compound & symmetry & case & method & result \\
\hline
Sr3Cu2Fe2O5S2 & I4/mmm & - & SevenNet-l3i5 (machine-learned potential) & volume 14.9 Å^3/atom \\
Zn$_{3}$HgBeS$_{5}$ & Imm2 & - & PBEsol & minimum optical phonon frequency ω$_{min}$ at the Γ point (imaginary modes negative) 27.21 1/cm \\
Al$_{4}$Ni$_{3}$Ru$_{2}$W & P4mm & uniaxial strain ∥ [110]: +1% & r2SCAN & N(E) within ~0.2 eV of E$_{F}$ 0.594 states/eV per atom; uniaxial normal stress (compression negative) 2.475 GPa \\
C$_{4}$H$_{12}$Br$_{4}$CuN$_{2}$ & C2/c & at 12 gigapascals & r²SCAN+D3(BJ) & net spin moment 0.04 μ_B/atom \\